zinc-blende beryllium telluride, +2.4% uniaxial strain along [110] by GLLB-SC → electron band mass 0.37 m0
MnOsSi2 (space group P2_1, No. 4), at 12 GPa by DFT-PBEsol → total magnetic moment per atom 0.16 Bohr magnetons per atom
AuCu2La (space group R3m, No. 160) by HLE17 → DOS near EF (about ±0.2 eV) 1.336 states/eV per atom, average band velocity magnitude at EF 1.780 10⁵ m/s
WPdSi (space group Pnma) by AM05 (remark: doubtful: it includes the strain energy of another functional's geometry) → formation energy per atom -0.28 eV/atom
HfInRhRu (space group P-43m, No. 215), +3% biaxial strain in the (111) plane by DFT-r2SCAN → average volume per atom 17.2 A^3/atom
Ba3Sn2O7 (space group Cmmm), -2.4% biaxial strain in the (100) plane, other dimensions held by DFT-PBEsol → E_strain 10.35 meV per atom, mean in-plane stress (negative in compression) -4.528 GPa
CuInPdZr (space group F-43m, No. 216) by MS-PBEl → formation energy per atom -0.56 eV/atom
Br6CaK2Pb (space group Fm-3m, No. 225) by DFT-HSE06 → cell parameter a 11.65 angstrom, density 3.384 g/cm3, mean distance to the closest neighbouring atom 3.118 angstrom
AgCuGa2SeTe3 (space group P1, No. 1), P1 order with 67% unlike pairs by PET-MAD-S 1.6+D3(BJ) (machine-learned potential) → average volume per atom 27.0 A^3/atom
ZnFe2O4 (zinc ferrite) (space group I4_1/amd, No. 141) by DFT-PBEsol (remark: doubtful) → DOS near EF (about ±0.4 eV) 0.627 states/eV per atom, largest atomic spin magnetic moment 3.578 Bohr magnetons [expt.: ZnFe2O4 (spinel, Fd-3m): ordered moment 4 μB (for Fe, extrapolated to 0 K)]
MgPbS2 (space group P3m1, No. 156), at 4 GPa by AM05 → electron band mass 0.47 m0
Au4Cu3Li (space group I4/mmm, No. 139) by DFT-r2SCAN (remark: without LO-TO splitting) → highest Γ-point phonon frequency 390 cm⁻¹
MgSc2SiO6 (space group P-6m2) by DFT-r2SCAN → formation energy per atom -3.23 eV/atom
Ti6AlGaN2 (space group Amm2) by SevenNet-0 (machine-learned potential) → K0 132 GPa
N2RbV (space group Fd-3m, No. 227), on the lattice of CsVN2 by SG4 (remark: doubtful) → directional harmonic mean hole mass ⟨1/mh*⟩⁻¹ 0.259 m0
Ga2InRu8Ti2Zn3 (space group I4/mmm, No. 139) by DFT-r2SCAN → average volume per atom 14.1 A^3/atom
N2Sc3Y (space group P6_3/mmc, No. 194), -2.4% biaxial strain in the (0001) plane by DFT-r2SCAN → calculated E_gap 0.00 eV
CHf2N4 (space group P-3m1, No. 164) by r2SCAN0 → calculated E_gap 4.49 eV
Bi2FeO6Pb (space group R3, No. 146), R3 order with 42% unlike pairs by DFT-r2SCAN → DOS near EF (about ±0.4 eV) 0.158 states/eV per atom, spin polarization near the Fermi level 31.76 %, largest atomic spin magnetic moment 3.853 Bohr magnetons, E_rel (reference: R3 ordering, 100% unlike pairs) -11.07 meV per atom
PdFe2Te4 (space group C2/m), spins up-down-up-down by DFT-PBEsol (remark: doubtful) → relative energy ΔE (FM start = 0) 28.46 meV per Fe atom
Cu2GeTe3 (copper germanium telluride) (space group Fdd2, No. 43) by DFT-HSE06 (remark: doubtful: it includes the strain energy of another functional's geometry) → energy per atom referenced to the Cc structure 2.89 meV per atom
FeNi3S4 (space group P-43m, No. 215) by TASK (remark: doubtful) → DOS near EF (about ±0.2 eV) 0.494 states/eV per atom, spin polarization near the Fermi level 54.19 %, largest atomic spin magnetic moment 2.444 Bohr magnetons
LiOTl (space group Pmmn, No. 59) by DFT-PBEsol → average volume per atom 16.2 A^3/atom
C2H7ClN4O4Te (space group P-1) by HISS → calculated E_gap 3.63 eV